DFT results

crystal; symmetry; functional; absorption of a small sphere in water (400 to 700 nm) [μm²/μm³]; absorption of a small sphere in water (700 to 1350 nm) [μm²/μm³]
orthorhombic TaCoB₃; Cmcm; r2SCAN meta-GGA; 13; 3.9
CaZn13; Fm-3c; r2SCAN meta-GGA; 7.4; 2.3
monoclinic Sr₂Cu₂Al; C2/c; r2SCAN meta-GGA; 35; 4.8
orthorhombic SrYAu₂Ga₄; Amm2; r2SCAN meta-GGA; 13; 4.1
monoclinic Y₆Ge₂PTe₃; C2/m; r2SCAN+rVV10; 13; 4.4
hexagonal Pt₉Ag₃B₅; P6̄2m; r2SCAN meta-GGA; 16; 4.5
monoclinic Pt₈GaSi₂; C2/m; r2SCAN meta-GGA; 16; 4.6
SrCu9Al4; I4/mcm; r2SCAN meta-GGA; 23; 3.2